Calculated properties

r2SCAN run on MoInSn in Fddd finished: R(450 nm) = 47 %, R(550 nm) = 46 %, R(633 nm) = 47 %, R(650 nm) = 47 %